Computed values

Q: What does MACE-MPA-0 (machine-learned potential) give for a (100)-oriented tetragonal Ga3As2Sb surface in I-4m2 (film thickness 10.3 Å)?
A: The γ_surf is 0.50 J/m².

As measured, Cu (Fm-3m) has a mean surface energy of 1.72 J/m² (polycrystal).
Task: estimate the r2SCAN+D3(BJ) result for a (111)-oriented cubic Cu surface in Fm-3m (film thickness 16.8 Å) (remark: doubtful: it includes the strain energy of another functional's geometry).
Answer: γ_surf 1.97 J/m²

Q: What does DFT-PBE give for a (11-20)-oriented rhombohedral LiOsO3 surface in R-3c (film thickness 10.2 Å) (remark: doubtful: it includes the strain energy of another functional's geometry)?
A: The γ_surf is 1.24 J/m².

Q: What does DFT-PBE give for a (0001)-oriented trigonal NiSi2 surface in P-3m1 (film thickness 5.3 Å) (remark: doubtful: it includes the strain energy of another functional's geometry)?
A: The γ_surf is 1.57 J/m².

Task: estimate the DFT-r2SCAN result for a (0001)-oriented trigonal AuAg2 surface in P-3m1 (film thickness 7.2 Å) (remark: doubtful: it includes the strain energy of another functional's geometry).
Answer: γ_surf 1.05 J/m²

Task: estimate the DFT-r2SCAN result for a (010)-oriented orthorhombic VWSi4 surface in Cmmm (film thickness 15.6 Å).
Answer: γ_surf 2.44 J/m²

Q: What does DFT-PBE give for a (11-20)-oriented hexagonal NiCu surface in P-6m2 (film thickness 4.9 Å)?
A: The γ_surf is 1.97 J/m².

Task: estimate the PET-OMat-S (machine-learned potential) result for a (001)-oriented orthorhombic CrB surface in Cmcm (film thickness 10.1 Å).
Answer: γ_surf 3.88 J/m²

Q: What does PBE+rVV10L give for a (010)-oriented monoclinic TiPdSi2 surface in P21/m (film thickness 7.0 Å) (remark: doubtful: it includes the strain energy of another functional's geometry)?
A: The γ_surf is 1.60 J/m².

Q: What does MACE-MPA-0 (machine-learned potential) give for a (100)-oriented orthorhombic RuPtO4 surface in Cmmm (film thickness 12.9 Å)?
A: The γ_surf is 0.99 J/m².

Q: What does revTPSS give for a (001)-oriented monoclinic Ba2ZnO3 surface in C2/c (film thickness 6.2 Å) (remark: doubtful: it includes the strain energy of another functional's geometry)?
A: The γ_surf is 0.75 J/m².

Q: What does DFT-PBE give for a (11-20)-oriented rosiaite-type CaSb2O6 surface (film thickness 5.3 Å)?
A: The γ_surf is 1.00 J/m².